At the r2SCAN level, an O atom (bonded to 1 In, 1 Ga and 1 Zn; 2.53 Å from the defect) at an O vacancy holding one H (charge -1; as H on metal; the missing O was bonded to 1 In, 1 Ga and 1 Zn; nearest metals Ga at 1.7 Å, Zn at 1.7 Å, In at 2.4 Å, Ga at 2.6 Å and In at 2.9 Å) in amorphous InGaZnO4 (remark: such values missed their lab check; a learned potential made the glass; it may ionize in a larger cell; metals trap two of the electrons, and in HSE06 such forms are almost never as stable as charge +1) shows a C_Q (e²qQ/h) of ¹⁷O of 4.71 MHz and a quadrupolar asymmetry parameter η$_{Q}$ of 0.69.

According to LAK on r²SCAN geometries, an O atom (bonded to 2 In and 2 Zn; 2.47 Å from the defect) at interstitial H (charge -1; as H on metal; nearest metals In at 1.8 Å, Zn at 2.2 Å, Zn at 2.5 Å, In at 2.7 Å and In at 3.0 Å) in amorphous In-Zn-O with In:Zn = 2:1 (remark: such values missed their lab check; a learned potential made the glass; usually not the lowest form at this charge; includes a lasting rearrangement of the glass) has a C_Q (e²qQ/h) of ¹⁷O of -1.72 MHz.

According to HISS, a vacancy of Hf next to interstitial H in monoclinic HfO2 [P21/c] (net spin 1 μB at charge 0 and 0 μB at charge -1) has a configuration coordinate displacement ΔQ for the 0/-1 transition of 3.49 amu^½ Å and a max. atomic displacement, 0/-1 of 0.18 Å.

At the LAK on r²SCAN geometries level, an O atom (neighbours Ga at 2.04 Å (which has 5 O), In at 2.07 Å (5 O), In at 2.24 Å (4 O), In at 2.27 Å (5 O); 2.57 Å from the defect) at an O vacancy holding one H (charge -1; as H on metal; the missing O was bonded to 4 In; nearest metals In at 2.1 Å, In at 2.2 Å, In at 2.3 Å, In at 2.4 Å and Ga at 2.7 Å) in amorphous In-Ga-O with In:Ga = 2:1 (remark: such values missed their lab check; a learned potential made the glass; it may ionize in a larger cell; metals trap two of the electrons, and in HSE06 such forms are almost never as stable as charge +1) shows a C_Q (e²qQ/h) of ¹⁷O of -2.15 MHz and a quadrupolar asymmetry parameter η$_{Q}$ of 0.19.

At the LAK on r²SCAN geometries level, a Ga atom (neighbours O at 1.92, 1.92, 1.94 and 2.04 Å; H at 1.67 Å; nearest metal Ga at 2.72 Å; 1.67 Å from the defect) at an O vacancy holding one H (charge 0; as H on metal; the missing O was bonded to 2 Ga and 2 Zn; nearest metals Ga at 1.8 Å, Ga at 2.0 Å, Zn at 2.1 Å, Zn at 2.7 Å and Zn at 2.8 Å) in amorphous Ga-Zn-O with Ga:Zn = 2:1 (remark: a learned potential made the glass; this form is never the stable one in HSE06) shows a s-orbital spin population in the atom's PAW sphere of -0.006 electrons, a spin-up minus spin-down p occupancy of the atom's PAW sphere of 0.006 electrons and a d spin density integrated over the atom's PAW sphere of 0.012 electrons.

According to LAK on r²SCAN geometries, rhombohedral (R3m) InGaZnO$_{4}$ in which 4% of the In is replaced by Ge ([Ge] = 4.9×10²⁰ cm⁻³) (periodically doped crystal, Ga and Zn segregated by layer, neutral dopants, cell held at the pristine r2SCAN size and shape, no spin-orbit interaction) (remark: the same calculation in HSE06 missed its lab check) has an increase in the optical gap ΔE$_{g}$,opt (undoped host, rigid bands, equal electron density) of 0.766 eV, an optical mass for the same number of electrons added to the frozen bands of the undoped host of 0.359 m_e and an unscreened plasma energy of the undoped host in the rigid-band approximation at the same electron concentration of 1.37 eV.

At the PBEsol ΔSCF on r²SCAN+rVV10 geometries level, a C atom (bonded to H, N and C; C-N 1.35 Å, C-C 1.37 Å) of intact adsorbed pyridine on AlN(0001), with three F for every four top Al atoms (coverage 1.00 per nm²) (remark: its lab check passed, but had no case like this; the slab has an unscreened polarization field; the slab's own field lowers the top's lines by roughly 0.55 eV against the substrate's; a bond of the surface opens) shows a C 1s core-level binding energy (CLBE, from the surface's pre-adsorption vacuum level, aligned to one measured peak) of 291.87 eV.

According to optB88-vdW//rev-vdW-DF2, the reaction Si2H6* → SiH3SiH2* + H* on Si-terminated Mo3Si(110) precovered with 17.7 F per nm² (1.35 nm² cell) (remark: the same calculation in rev-vdW-DF2 missed its lab check on clean surfaces' barriers; the surface itself rearranges; the layer rearranges into a higher form than its reference, and a lower one may exist; an adsorbed state may be short-lived) has a transition-state energy relative to the separately adsorbed products of 1.06 eV.

According to HISS, a native phosphorus interstitial in zinc-blende GaP [F$\bar{4}$3m] (total spin moment of 0 μB in the +1 charge state and 1 μB in the 0 charge state, with a metastable structure in the +1 charge state) has a configuration coordinate displacement ΔQ for the +1/0 transition of 4.71 amu^½ Å and a max. atomic displacement, +1/0 of 0.36 Å.

According to r2SCAN, bulk diffusion of P in Rh (remark: this method missed its lab check) has a sum of migration energy and any defect formation energy of 2.08 eV.

At the rev-vdW-DF2//r²SCAN+rVV10 level, CO adsorbed on chlorinated α-Al$_{2}$O$_{3}$(0001) bearing 5.1 terminal Cl and 5.1 bridging OH per nm² (not dissociated, surface concentration 0.73E14 cm-2) (remark: not checked against measurements) shows an E$_{ads}$ (negative for stable adsorption) of -0.22 eV.

According to r²SCAN with HSE06 band edges, interstitial phosphorus in zinc-blende ZnS [F$\bar{4}$3m] (Δμ$_{i}$ = 0 for all elements, relative to the elemental phases) (remark: a lower state may be missing; not checked against measurements) has an energy of defect formation with the Fermi level at the gap centre of 3.85 eV and a favored charge state for the Fermi level at the gap center of 0.00 e.

At the DD-PBE0 on r²SCAN+rVV10 geometries level, a perovskite SrZrO$_{3}$ supercell of 8 formula units with 1 Sr vacancy and 1 O vacancy (cell relaxed to zero stress, most favorable configuration found, in space group Pm) (remark: not checked against measurements) shows a calculated band-gap energy of 4.97 eV.

At the r2SCAN level, Mg- and W-codoped o-ZrO$_{2}$ (Pca2₁), Mg at 6.25% and W at 6.25% of the cation sublattice (0 GPa, Zr$_{28}$Mg$_{2}$W$_{2}$O$_{64}$ quasirandom supercell, single configuration) shows an ε$_{r}$^S (static, mean) of 27.4, a clamped static relative permittivity along a (long axis) of 22.0, a static dielectric constant along b at fixed strain of 29.4 and a low-frequency dielectric constant along [001], the polar axis, at constant strain of 30.7.

According to RPBE//rev-vdW-DF2, the reaction Co(acac)3* → Co(CH3C(O)CHC(CH2)O)(acac)2* + H* on Co/Si-terminated CoSi(100) precovered with 2.6 CH3 per nm² (1.56 nm² cell, acac: acetylacetonate) (remark: any barrier to entering the layer is left out) has an E$_{TS}$ − E(gas-phase reactant) of 2.41 eV.

At the HSE06 level, substitutional gadolinium on the tantalum site in ferroelectric TaLiO$_{3}$ shows a distance between Gd and its nearest neighbor O in the +4 charge state of 2.09 Å, a Δr(Gd) from the lattice site, q = +4 of 0.20 Å, a distance between Gd and its nearest neighbor O in the +3 charge state of 2.10 Å, a Δr(Gd) from the lattice site, q = +3 of 0.14 Å, a distance between Gd and its nearest neighbor O in the +2 charge state of 2.11 Å and a Δr(Gd) from the lattice site, q = +2 of 0.11 Å.

According to BEEF-vdW on rev-vdW-DF2 geometries, an ordered monolayer of the thiol C7H8S (R-SH → RS* + ½ H2, R = benzyl) on clean Al(111) (packing density 4.84 molecules/nm², 2 per supercell) (remark: not checked against measurements; a thicker slab binds a little more weakly) has an average reaction energy per adsorbate (uncoated surface and gas as reference, negative = favourable) of -1.20 eV.

According to harmonic transition-state theory on optB88-vdW//rev-vdW-DF2, the reaction Sc(MeCp)3* → Sc(cyclo[C(CH2)CHCHCHCH])(MeCp)2* + H* on Al/Sc-terminated Al3Sc(111) precovered with 2.5 CH3CH(CH2)CH3 per nm² (2.03 nm² cell) (remark: the same calculation in rev-vdW-DF2 missed its lab check on clean surfaces' barriers; the surface itself rearranges; the layer rearranges into a higher form than its reference, and a lower one may exist; may be too fast, as any rise to the separated fragments isn't counted) has a log10 k$_{fwd}$ (s⁻¹) at 200 °C of 0.6, a log10 k$_{fwd}$ (s⁻¹) at 300 °C of 2.7 and a log10 k$_{fwd}$ (s⁻¹) at 400 °C of 4.2.

At the transition-state theory with Eckart tunneling on PBE0-D3(BJ)//ωB97X-D3(BJ) level, the gas-phase reaction Mo(N(CH3)2)4 + cyclo[OSiH2OSiH2] → Mo(OSiH2OSiH2N(CH3)2)(N(CH3)2)3 (second reactant: a molecular model of a siloxane ring of two Si; surface modeled: silica) (remark: not checked against measurements; part of the path wasn't followed, so the barrier may be higher; overstated, as the saddle lies below the reactants) shows a log10(k$_{∞}$/cm³ molecule⁻¹ s⁻¹) at 100 °C of -9.6, a log10(k$_{∞}$/cm³ molecule⁻¹ s⁻¹) at 200 °C of -10.1, a log10(k$_{∞}$/cm³ molecule⁻¹ s⁻¹) at 300 °C of -11.0 and a log10(k$_{∞}$/cm³ molecule⁻¹ s⁻¹) at 400 °C of -11.6.

According to HSE06 on r²SCAN geometries, a Ga atom (neighbours O at 1.81, 1.88, 1.90 and 2.25 Å; H at 1.66 Å; nearest metal Zn at 2.75 Å; 1.66 Å from the defect) at an O vacancy holding one H (charge -1; as H on metal; the missing O was bonded to 2 Ga and 1 Zn; nearest metals Zn at 1.7 Å, Ga at 1.9 Å, Zn at 2.5 Å, Zn at 3.0 Å and Ga at 3.1 Å) in amorphous Ga-Zn oxide (Ga:Zn = 1:1) (remark: such values missed their lab check; a learned potential made the glass; metals trap two of the electrons; includes a lasting rearrangement of the glass) has a ⁷¹Ga quadrupole coupling C_Q (eQV_zz/h) of -18.5 MHz and a quadrupolar asymmetry parameter η$_{Q}$ of 0.13.

According to r²SCAN on HSE06 geometries, the gallium-gallium pair (Ga$_{Mg}$–Ga$_{Mg}$) in periclase (MgO) (charge -1, spin 1/2, about C2h symmetry, nucleus: O with 4 Mg at 1.90 to 2.12 Å and 1 Ga at 2.13 Å, 2.13 Å from the atom with the most spin, mean of 2 alike) (remark: this charge is never the stable one; in a test radical the isotropic part was over 25% off the all-electron value) has an isotropic hyperfine parameter a for ¹⁷O of 3.32 MHz and an A$_{dip}$(¹⁷O) (A∥ = A$_{iso}$ + 2A_dip) of -9.40 MHz.

According to optB88-vdW//rev-vdW-DF2, the reaction SiH$_{3}$F* → SiH$_{2}$F* + H* on Si-terminated ZrSi$_{2}$(021) (axes c < a < b) (remark: the same calculation in rev-vdW-DF2 missed its lab check; the barrier may be too low, as DFT didn't follow the whole path) has an activation barrier relative to the adsorbed reactant of 0.31 eV and an E$_{TS}$ − E(gas-phase reactant) of -0.18 eV.

According to r²SCAN on HSE06 geometries, the magnesium-germanium pair (Mg$_{Si}$–Ge$_{Si}$) in β-Si$_{3}$N$_{4}$ (charge -1, spin 1/2, about Cs symmetry, nucleus: N with 3 Si at 1.74 to 1.77 Å, 2.85 Å from the atom with the most spin, mean of 2 alike) has a ¹⁴N quadrupole coupling constant e²qQ/h of -1.48 MHz and a net spin within the atom's Voronoi cell of 0.086 electrons.

According to r²SCAN molecular dynamics, the S primary knock-on atom (PKA) in MoS$_{2}$ (2H polytype, 3-fold Mo-coordinated, 150-atom supercell at 0 K, r2SCAN+rVV10 lattice constants, recoil ~3° off a bond axis, pointing towards that neighbour, 3° from the nearest bond direction, 47° from the c axis, impact parameter 0.1 Å to the Mo atom 2.4 Å ahead, single trajectory at a 24.8 eV recoil) has a distance between the recoiling atom and its original site 39.83 fs into the recoil of 0.76 Å, a distance between the recoiling atom and its original site 58.65 fs into the recoil of 1.73 Å, a distance between the recoiling atom and its original site 91.55 fs into the recoil of 2.81 Å, a distance between the recoiling atom and its original site 132.01 fs into the recoil of 3.19 Å, a distance between the recoiling atom and its original site 197.03 fs into the recoil of 4.61 Å and a distance between the recoiling atom and its original site 298.85 fs into the recoil of 4.79 Å.